Task: estimate the PET-OMat-S (machine-learned potential) result for AlIn$_{7}$Se$_{8}$ (Cm) (remark: doubtful: it includes the strain energy of another functional's geometry).
Answer: enthalpy of formation -0.54 eV per atom

Q: What does DFT-HSE06 give for MgCu3O4 (Cmmm) (remark: doubtful: it includes the strain energy of another functional's geometry)?
A: The enthalpy of formation is -1.14 eV per atom.

Task: estimate the DFT-HSE06 result for Sr2AlPbBi4 (Pmma) (remark: doubtful: it includes the strain energy of another functional's geometry).
Answer: enthalpy of formation -0.38 eV per atom

Task: estimate the PET-OMat-S+D3(BJ) (machine-learned potential) result for Mg4Zn3CdTe8 (C2).
Answer: enthalpy of formation -0.58 eV per atom

Task: estimate the PET-MAD-S 1.6 (machine-learned potential) result for Y4As3Sb (Cmmm).
Answer: enthalpy of formation -1.70 eV per atom

Q: What does DFT (LDA) give for ZnAlGaSe$_{4}$ (Imma)?
A: The enthalpy of formation is -0.67 eV per atom.

Task: estimate the DFT-HSE06 result for BaZn$_{2}$Al$_{4}$Ga (Immm) (remark: doubtful: it includes the strain energy of another functional's geometry).
Answer: enthalpy of formation -0.17 eV per atom

Task: estimate the DFT-PBEsol result for ZrIr$_{2}$Si (Cmcm).
Answer: enthalpy of formation -0.96 eV per atom